Simulation summary

Q: What does DD-PBE0 on HSE06 geometries give for the complex formed by a sulfur-for-oxygen substitution and a tantalum-for-hafnium substitution in monoclinic hafnium(IV) oxide (P2$_1$/c, no. 14) (charge 0, spin 1/2, on the O site with 3 Hf at a mean 2.08 Å, about C1 symmetry, nucleus: O with 2 Hf at 2.06 to 2.08 Å and 1 Ta at 2.10 Å, 2.1 Å from the atom with the most spin)?
A: The ¹⁷O hyperfine coupling (A$_{xx}$ + A$_{yy}$ + A$_{zz}$)/3 is 2.44 MHz, the uniaxial hyperfine constant b of the oxygen-17 nucleus (A∥ = a + 2b) is -4.31 MHz and the atomic spin population (Voronoi partitioning) is 0.046 electrons.

Task: estimate the DD-PBE0 on HSE06 geometries result for the complex formed by an aluminum-for-zirconium substitution and a fluorine interstitial in monoclinic zirconium(IV) oxide (charge -1, spin 1/2, about C1 symmetry, nucleus: O with 1 O at 2.07 Å and 3 Zr at 2.21 to 2.26 Å, part of the defect and with the most spin) (remark: this charge is never the stable one).
Answer: ¹⁷O hyperfine coupling (A$_{xx}$ + A$_{yy}$ + A$_{zz}$)/3 -51.3 MHz, uniaxial hyperfine constant b of the oxygen-17 nucleus (A∥ = a + 2b) -97.4 MHz, ¹⁷O C$_Q$ -9.04 MHz and atomic spin population (Voronoi partitioning) 0.611 electrons

Q: What does r2SCAN on HSE06 geometries give for the complex formed by an yttrium-for-aluminum substitution and a missing oxygen atom in alpha-aluminum(III) oxide (R$\bar{3}$c, no. 167) (charge +1, spin 1/2, about C1 symmetry, nucleus: O with 4 Al at 1.85 to 1.99 Å, 1.95 Å from the atom with the most spin) (remark: in a test radical the isotropic part was over 25% off the all-electron value)?
A: The ¹⁷O hyperfine coupling (A$_{xx}$ + A$_{yy}$ + A$_{zz}$)/3 is -40.6 MHz and the uniaxial hyperfine constant b of the oxygen-17 nucleus (A∥ = a + 2b) is -6.61 MHz.